First-principles data

crystal & space group & case & theory & remark & result \\
\hline
Ag2BaGeS4 & I-42m & - & HSE & without LO-TO splitting & highest optical phonon frequency at Γ 398 cm⁻¹ \\
SnBa2Te3 & C2/m & - & r²SCAN+rVV10 & - & V/N 39.5 Å^3/atom \\
TaMgLaSrO6 & P2_1 & (011) surface & r²SCAN & - & surface energy per unit area 1.45 J m-2 \\
Hf2O & Pnnm & - & r²SCAN & - & intraband plasma energy at the r2SCAN level 3.17 eV; r2SCAN square-wire resistivity ρ (w = 8 nm, T = 300 K) 39.8 μΩ·cm; electrical resistivity due to phonon scattering at 77 K, calculated with Ziman's formula and the r2SCAN functional 3.72 μΩ·cm; τ_Drude (300 K, r2SCAN) 18.7 fs; temperature coefficient of the phonon-limited resistivity at room temperature in r2SCAN 0.381 % per K; resistivity anisotropy ρ_max/ρ_min 2.00 \\